Within vdW-DF, TaSiGe2 (P-4m2) (remark: doubtful: the cell and its end members may not have kept one structure) is found to have an alloy formation enthalpy from the F-43m parent compounds SiGe and TaGe of 142.5 meV atom⁻¹.

Ta3SiGe4 (P-43m) was studied in vdW-DF (remark: doubtful: the cell and its end members may not have kept one structure), where its alloy formation enthalpy from the F-43m parent compounds SiGe and TaGe equals 88.39 meV atom⁻¹.